Calculated properties

* N_O accompanied by added H near the interface of an a-SiO<sub>2</sub> layer on a-InGaZnO<sub>4</sub> (model #2), 3.5 Å into the amorphous InGaZnO4 from interface 2: DFT-r2SCAN (remark: one site in one model; not checked against measurements) binding energy (positive if bound) relative to a free H atom (charge 0 before and after) 4.49 eV, binding energy (positive if bound) relative to a free H atom (Fermi level at mid-gap of amorphous InGaZnO4) 4.41 eV, binding energy (positive if bound) relative to a free H atom (Fermi level at the CBM of amorphous InGaZnO4) 3.66 eV
* O on N's site with added H near the interface of Al2O3 on GaN(0001), 4.1 Å into the GaN from interface 1, the Ga face, (0001), of GaN against Al2O3: DFT-r2SCAN (remark: one site in one model; the passivant doesn't stay bonded at the defect; not checked against measurements) binding energy (positive if bound) relative to a free H atom (Fermi level at the CBM of GaN) 1.47 eV
* Si on N's site with added H near the interface of Si3N4 on the polar faces of GaN, 3.9 Å into the GaN from interface 1, the Ga face, (0001), of GaN against Si3N4: DFT-r2SCAN (remark: one site in one model; includes a wider rearrangement of the stack; its depth differs with its charge; not checked against measurements) binding energy (positive if bound) relative to a free H atom (Fermi level at the CBM of GaN) 1.36 eV
* Si_Al-H complex near the a-Al<sub>2</sub>O<sub>3</sub>/a-InGaZnO<sub>4</sub> interface, 0.9 Å into the amorphous Al2O3 from interface 1: DFT-HSE06 (remark: one site in one model; the passivant doesn't stay bonded at the defect; not checked against measurements) binding energy (positive if bound) relative to a free H atom (charge +1 before and after) -0.33 eV, binding energy (positive if bound) relative to a free H atom (Fermi level at the VBM of amorphous InGaZnO4) 5.55 eV, binding energy (positive if bound) relative to a free H atom (Fermi level at mid-gap of amorphous InGaZnO4) 4.24 eV, binding energy (positive if bound) relative to a free H atom (Fermi level at the CBM of amorphous InGaZnO4) 2.93 eV
* N_Si + H near the SiO<sub>2</sub>/Si(001) interface (model 2), 8.3 Å into the Si from interface 1: HISS (remark: one site in one model; not checked against measurements) binding energy (positive if bound) relative to a free H atom (charge +1 before and after) 2.31 eV